Computed values

crystal	space group	system	method	remark	result
gas-phase dissociative ionization e⁻ + GeCpCl3 → GeCpCl2⁺ + Cl + 2 e⁻	-	-	PBE0-D3(BJ)//ωB97X-D3(BJ)	not checked against measurements	thermochemical threshold energy at 0 K 10.91 eV
charge-compensated Ga-doped tetragonal Hf0.5Zr0.5O2 (P42/nmc) with Ga on 12.5% of cation sites and vacancies on 3.12% of O sites	-	Hf14Zr14Ga4O62 SQS supercell, one configuration, matched to the polar phase's (111) plane at 0% biaxial strain, own lowest-energy orientation	LDA	not checked against measurements; the tetragonal cell is distorted, and is tetragonal only on average	shortest edge of the pseudocubic cell 4.997 Å; middle edge of the pseudocubic cell 5.027 Å; longest edge of the pseudocubic cell 5.124 Å
4H-SiC(0001) slab with one OH adsorbed on every first-layer Si atom	-	band of the bend of OH bonded to Si (3 modes per cell) at the reacting site before the step O-H* + SiMe3(NMe2) → O-SiMe3* + HNMe2, cell area 1.0 nm²	GGA-PBEsol	not checked against measurements; an idealized termination	infrared intensity (per cell, field normal to the surface) 99 km/mol
amorphous indium gallium zinc oxide with an atomic ratio of In:Ga:Zn = 1:2:1	-	O atom (of a hydroxyl; neighbours Ga at 2.05 Å (which has 4 O), Zn at 2.07 Å (4 O), In at 2.28 Å (5 O); H at 0.970 Å; 0.97 Å from the defect) at interstitial H (charge -1; as a hydroxyl; nearest metals Ga at 2.3 Å, Zn at 2.3 Å, In at 2.6 Å, Ga at 2.8 Å and Ga at 3.0 Å)	r2SCAN ΔSCF	a learned potential made the glass; it may ionize in a larger cell; metals trap two of the electrons, and in HSE06 such forms are almost never as stable as charge +1; without the cell's charged background, about 0.2 eV higher per unit of positive charge	core-level O 1s binding-energy shift (relative to its element's mean in the defect-free film) 1.95 eV
5-layer stack of BN in Ab Bc Ca Ab Ca stacking	-	stacking written from the bottom layer up, anion sites capitalized	LDA	not checked against measurements	lattice constant (fixed at the lone layer's) 2.489 Å; electrostatic potential step (vacuum above minus below) 295.3 mV; out-of-plane 2D polarization (positive upward) 2.615 pC/m
α-quartz SiO2	P3221	silver replacing silicon, charge -2, spin 1/2, about C2 symmetry, nucleus: O with 1 Si at 1.55 Å and 1 Ag at 2.19 Å, 2.19 Å from the atom with the most spin, mean of 2 alike	DD-PBE0 on HSE06 geometries	-	isotropic ¹⁷O hyperfine coupling a -41.9 MHz; axial ¹⁷O hyperfine coupling b (A∥ = a + 2b) -11.0 MHz; quadrupole coupling eQVzz/h of ¹⁷O -3.14 MHz; net spin on the atom (in its Voronoi cell) 0.061 electrons
o-phase Hf0.5Zr0.5O2 with W(001) top and bottom electrodes and 6.0 added O per nm²	-	W atom (bonded to 1 H at 2.02 Å, 1 O at 2.05 Å and 8 W at 2.62 to 3.43 Å; bonded to the added H; in the electrode's outer plane that the polarization points towards) at H on O's site (1.1 Å outside the electrode's outer plane that the polarization points towards) in a stack	r²SCAN	one small model of the interface; the stack has a lower, rebuilt form; includes a wider rearrangement of the stack	Bader charge of W (ground state) 0.56 e
the reactant complex of the gas-phase ligand exchange Ti(N(CH3)2)4 + AlH3 → TiH(N(CH3)2)3 + AlH2(N(CH3)2)	-	singlet	ωB97X-D3(BJ)	-	entropy at 298 K and 1 bar relative to the separated reactants -174.8 J/(mol K); total Hirshfeld charge on the first reactant's atoms 0.33 e
anatase TiO2	-	ruthenium interstitial	HSE06	a lower state may be missing; less sure for a partly filled d or f shell; an unsure finite-size correction; the host's gap is unsure; the guest may have taken a host atom's site; this method missed its lab check	transition level above valence band (+6/+5) 0.67 eV; transition level below conduction band (+6/+5) 3.01 eV
2H-WSe2 (P63/mmc) with 6.25% of the Se atoms replaced by P (2.0×10²¹ cm⁻³)	-	layered bulk, neutral dopants in a periodic supercell, undoped r2SCAN+rVV10 lattice parameters, without SOC	TASK on r2SCAN+rVV10 geometries	not checked against measurements	Fermi level below the valence band edge (undoped host with as many holes in rigid bands) 0.460 eV; density of states at the Fermi level (undoped host with as many holes in rigid bands) 1.1e+22 per eV per cm³
Hf0.5Zr0.5O2:(Sc,Nb) in the polar Pca2₁ phase, on 12.5% and 12.5% of cation sites respectively	-	0 GPa, one Hf12Zr12Sc4Nb4O64 quasirandom supercell, spatially uniform +P to −P switching, tetragonal pathway	r²SCAN	not checked against measurements	switching barrier 52.0 meV per formula unit; energy of the reversed state relative to the start, with the dopants left in place -1.4 meV per formula unit; spontaneous polarization (half the charge switched along c) 52.5 μC/cm²
initially bare Al(111), after adsorbing 1.2 F per nm²	-	reaction HF(g) → F(surface) + 1/2 H2(g), 0.83 nm² cell	rev-vdW-DF2//r2SCAN+rVV10	r2SCAN+rVV10 missed its lab check	mean reaction energy (from zero up to this coverage) -1.37 eV